Simulation summary

Compound; Space group; Functional; Result
Co₇Ga₁₆Sc; I4/mmm, #139; r²SCAN; bulk modulus B 104 GPa
Fe2Au; I41/amd; r²SCAN; enthalpy of formation 0.09 eV atom⁻¹
AlO₄Ru; I4₁md, #109; r²SCAN; atomic volume 9.8 Å³/atom
AuPd₂Y₇; Cmc2₁, #36; r²SCAN; bulk modulus B 59 GPa